First-principles data

| compound | method | remark | harmonic specific heat at 100 K [J g⁻¹ K⁻¹] | harmonic specific heat at 150 K [J g⁻¹ K⁻¹] | harmonic specific heat at 200 K [J g⁻¹ K⁻¹] | harmonic specific heat at 250 K [J g⁻¹ K⁻¹] | harmonic specific heat at 300 K [J g⁻¹ K⁻¹] | harmonic specific heat at 400 K [J g⁻¹ K⁻¹] |
|---|---|---|---|---|---|---|---|---|
| a-Si40O19.8N40.2 | r2SCAN+rVV10 | a learned potential made the glass | 0.180 | 0.331 | 0.470 | 0.592 | 0.695 | 0.853 |